Simulation summary

DFT (r2SCAN) predicts that an isolated 0.68 nm thick (112) slab of tetragonal NbAs (niobium monoarsenide) in #109 (non-symmetric slab, 6 layers of atoms, niobium-terminated upper face decorated with ordered nitrogen adatoms at an areal density of 3.2 nm⁻²) (remark: magnetic here, unlike the bulk, perhaps spuriously) has a height of N above the film's highest atom of 1.17 Å and a shortest distance from adsorbed N to Nb of 1.89 Å.